| Compound | Case | Functional | Remark | Result |
|---|---|---|---|---|
| clean α-Al₂O₃(0001) surface | surface O atom (bonded to 2 Al, and to Si of the adsorbate; 0.2 Å above the adsorbate-free surface's top heavy atom) beside reacted SiH3(NiPr2) (split into C6H16NSi (on Al and O) and H (on Al)), coverage 0.73 per nm² | r2SCAN ΔSCF on r2SCAN+rVV10 geometries | its lab check passed, but had no case like this; other products may be lower | core-level O 1s binding energy (from the vacuum level of the adsorbate-free surface, calibrated to one measured line) 537.28 eV; core-level O 1s binding-energy shift (relative to the substrate's own line) 1.94 eV; initial-state part of the O 1s shift (relative to the substrate's own line) 1.80 eV; final-state (screening) part of the O 1s shift (relative to the substrate's own line) 0.14 eV |
| OH-terminated α-cristobalite SiO₂(101) bearing 4.9 single Si–OH groups per square nanometer | O atom (in C3H8AlO2; bonded to H and Al) of the adsorbed product of the step O-AlMe(OiPr)* + H2O → O-Al(OH)(OiPr)* + CH4 (earlier: AlMe2(OiPr) monomer binds at O-H and loses Me as CH4), coverage 0.61 per nm² | HSE06 ΔSCF on r2SCAN+rVV10 geometries | its lab check passed, but had no case like this; the product may have lower forms | core-level O 1s binding energy (from the vacuum level of the adsorbate-free surface, calibrated to one measured line) 537.24 eV; core-level O 1s binding-energy shift (relative to the substrate's own line) -0.71 eV |
| amine-functionalized monoclinic HfO₂(001) bearing 3.8 bridging NH₂ and 3.8 bridging OH groups per square nanometer | O atom (in C2H3O2; bonded to C, and to 2 Hf of the surface) of reacted acetic acid (split into C2H3O2 (on Hf) and H (on N)), coverage 0.95 per nm² | HSE06 ΔSCF on r2SCAN+rVV10 geometries | its lab check passed, but had no case like this; the surface is metastable, as it has a lower form; other products may be lower | core-level O 1s binding energy (from the vacuum level of the adsorbate-free surface, calibrated to one measured line) 536.42 eV; core-level O 1s binding-energy shift (relative to the substrate's own line) 1.72 eV |